{"formula": "cubic aluminum nitride (AlN)", "sg": "No. 225", "xc": "GGA-PBEsol", "remark": "doubtful", "elastic constant C11 [GPa]": 455.7}
{"formula": "Al2O2Se", "sg": "I4/mmm", "xc": "DFT-LDA", "remark": "doubtful: the cell is unstable against strain in DFT", "elastic constant C11 [GPa]": 259.6, "elastic constant C12 [GPa]": 163.1, "elastic constant C13 [GPa]": 45.26, "elastic constant C33 [GPa]": 197.8, "elastic constant C44 [GPa]": -31.29}
{"formula": "cubic Hg-Sn compound HgSn2", "sg": "No. 225", "xc": "GGA-PBEsol", "elastic constant C11 [GPa]": 62.11, "elastic constant C12 [GPa]": 48.95, "elastic constant C44 [GPa]": -7.15}
{"formula": "tetragonal calcium iridium arsenide (CaIr2As2)", "sg": "No. 139", "xc": "PET-OMat-S (machine-learned potential)", "elastic constant C11 [GPa]": 177.0, "elastic constant C12 [GPa]": 87.72, "elastic constant C13 [GPa]": 55.23, "elastic constant C33 [GPa]": 78.86, "elastic constant C44 [GPa]": -24.30}
{"formula": "bct In", "xc": "PET-OMAD-S (machine-learned potential)", "elastic constant C11 [GPa]": 36.85, "elastic constant C12 [GPa]": 44.74, "elastic constant C13 [GPa]": 38.15, "elastic constant C33 [GPa]": 40.76, "elastic constant C44 [GPa]": 10.71, "measured": "C11 = 45.2 GPa (tetragonal, single crystal), C12 = 40 GPa (single crystal), C13 = 41 GPa (tetragonal, In type), C33 = 44.4 GPa (single crystal, 293 K), C44 = 6.55 GPa (single crystal, 293 K)"}
{"formula": "tetragonal strontium tin oxide (SrSnO2)", "sg": "No. 99", "xc": "PET-OMat-S (machine-learned potential)", "remark": "doubtful: it relaxed to a cell whose proportions differ from the given one's by over 8%", "elastic constant C11 [GPa]": 51.60, "elastic constant C12 [GPa]": 80.03, "elastic constant C13 [GPa]": 25.90, "elastic constant C33 [GPa]": 14.59, "elastic constant C44 [GPa]": 12.22}
{"formula": "rhombohedral magnesium titanium oxide (MgTiO3)", "sg": "No. 160", "xc": "GGA-PBE", "remark": "doubtful: the cell is unstable against strain in DFT", "elastic constant C11 [GPa]": 183.5, "elastic constant C12 [GPa]": 115.0, "elastic constant C13 [GPa]": 38.08, "elastic constant C33 [GPa]": 173.7, "elastic constant C44 [GPa]": -262.3}
{"formula": "LaScO3", "sg": "P3m1", "xc": "SevenNet-0 (machine-learned potential)", "elastic constant C11 [GPa]": 148.0, "elastic constant C12 [GPa]": 146.7, "elastic constant C13 [GPa]": 52.11, "elastic constant C33 [GPa]": 96.03, "elastic constant C44 [GPa]": 41.98}
{"formula": "Re2Pt2SnSb", "sg": "R3m", "xc": "PET-OMat-S (machine-learned potential)", "elastic constant C11 [GPa]": 163.2, "elastic constant C12 [GPa]": 173.7, "elastic constant C13 [GPa]": 126.8, "elastic constant C33 [GPa]": 132.1, "elastic constant C44 [GPa]": 2.47}
{"formula": "trigonal rubidium platinum germanide (Rb2PtGe2)", "sg": "No. 164", "xc": "GGA-PBE", "remark": "doubtful: the cell is unstable against strain in DFT", "elastic constant C11 [GPa]": -1.03, "elastic constant C12 [GPa]": 26.84, "elastic constant C13 [GPa]": 1.60, "elastic constant C33 [GPa]": 175.3, "elastic constant C44 [GPa]": -7.08}
{"formula": "hexagonal Ba2Ag2CSe", "sg": "No. 187", "xc": "GGA-PBE", "elastic constant C11 [GPa]": 71.88, "elastic constant C12 [GPa]": 75.29, "elastic constant C13 [GPa]": 25.43, "elastic constant C33 [GPa]": 62.41, "elastic constant C44 [GPa]": 20.89}
{"formula": "SnGeP2", "sg": "R3m", "xc": "PBE+D3(BJ)", "elastic constant C11 [GPa]": 94.22, "elastic constant C12 [GPa]": 18.93, "elastic constant C13 [GPa]": 3.35, "elastic constant C33 [GPa]": 31.89, "elastic constant C44 [GPa]": -8.03}
{"formula": "rhombohedral Y2Pt2PSb", "sg": "No. 160", "xc": "MACE-MPA-0 (machine-learned potential)", "remark": "doubtful: the cell is unstable against strain in DFT", "elastic constant C11 [GPa]": 137.6, "elastic constant C12 [GPa]": 94.80, "elastic constant C13 [GPa]": 74.95, "elastic constant C33 [GPa]": 178.0, "elastic constant C44 [GPa]": -6.67}
{"formula": "cubic Ag-Ni-Sn compound Ag2NiSn", "sg": "No. 225", "xc": "MACE-MPA-0 (machine-learned potential)", "elastic constant C11 [GPa]": 81.27, "elastic constant C12 [GPa]": 103.7, "elastic constant C44 [GPa]": 46.19}
{"formula": "cubic mercury antimonide (Hg3Sb)", "sg": "No. 225", "xc": "PET-OMAD-S (machine-learned potential)", "elastic constant C11 [GPa]": 50.49, "elastic constant C12 [GPa]": 52.14, "elastic constant C44 [GPa]": -4.91}
{"formula": "hexagonal Pt4GeSi", "sg": "No. 187", "xc": "MACE-MPA-0 (machine-learned potential)", "elastic constant C11 [GPa]": 189.9, "elastic constant C12 [GPa]": 316.6, "elastic constant C13 [GPa]": 169.8, "elastic constant C33 [GPa]": 149.0, "elastic constant C44 [GPa]": 29.23}
{"formula": "Pb2CuTeO6", "sg": "I4/m", "xc": "GGA-PBEsol", "remark": "doubtful: the cell is unstable against strain in DFT", "elastic constant C11 [GPa]": 235.3, "elastic constant C12 [GPa]": 106.1, "elastic constant C13 [GPa]": 96.44, "elastic constant C33 [GPa]": 125.8, "elastic constant C44 [GPa]": -24.62}
{"formula": "InCuPtSn", "sg": "F-43m", "xc": "SevenNet-l3i5 (machine-learned potential)", "elastic constant C11 [GPa]": 87.75, "elastic constant C12 [GPa]": 116.8, "elastic constant C44 [GPa]": -45.38}
{"formula": "HgSO4", "sg": "F-43m", "xc": "GGA-PBE", "remark": "doubtful: the cell is unstable against strain in DFT", "elastic constant C11 [GPa]": 48.00, "elastic constant C12 [GPa]": 51.29, "elastic constant C44 [GPa]": -10.69}
{"formula": "Ru", "sg": "Im-3m", "xc": "GGA-PBE", "remark": "doubtful: the cell is unstable against strain in DFT", "elastic constant C11 [GPa]": 52.43, "elastic constant C12 [GPa]": 396.3, "elastic constant C44 [GPa]": 180.6}
{"formula": "trigonal Zn2GeGa5", "sg": "No. 156", "xc": "PET-MAD-S 1.6 (machine-learned potential)", "elastic constant C11 [GPa]": 79.52, "elastic constant C12 [GPa]": 49.83, "elastic constant C13 [GPa]": 44.37, "elastic constant C33 [GPa]": 108.7, "elastic constant C44 [GPa]": 8.55}
{"formula": "trigonal Sc2BN3", "sg": "No. 164", "xc": "MACE-MPA-0 (machine-learned potential)", "remark": "doubtful: the cell is unstable against strain in DFT", "elastic constant C11 [GPa]": 256.1, "elastic constant C12 [GPa]": 288.4, "elastic constant C13 [GPa]": 109.5, "elastic constant C33 [GPa]": 483.9, "elastic constant C44 [GPa]": 85.29}
{"formula": "rhombohedral indium cadmium manganese chloride (In2CdMnCl6)", "sg": "No. 146", "xc": "MACE-MPA-0 (machine-learned potential)", "remark": "doubtful: it relaxed to a cell whose proportions differ from the given one's by over 8%", "elastic constant C11 [GPa]": 22.24, "elastic constant C12 [GPa]": 10.11, "elastic constant C13 [GPa]": 6.78, "elastic constant C33 [GPa]": 17.36, "elastic constant C44 [GPa]": -0.74}
{"formula": "hexagonal magnesium tin oxide (MgSnO2)", "sg": "No. 187", "case": "in the unit cell of MgZnO2", "xc": "MACE-MPA-0 (machine-learned potential)", "elastic constant C11 [GPa]": 335.0, "elastic constant C12 [GPa]": 468.9, "elastic constant C13 [GPa]": 188.7, "elastic constant C33 [GPa]": 451.4, "elastic constant C44 [GPa]": 13.59}